compound, symmetry, theory, net spin moment [μ_B/atom]
ZrTeSe2, P21/m, r²SCAN+rVV10, 0.00